| Compound | Space group | Method | Theoretical smallest direct gap [eV] |
|---|---|---|---|
| triclinic Ge2H7Cl3 | No. 1 | DFT-HSE06 | 6.47 |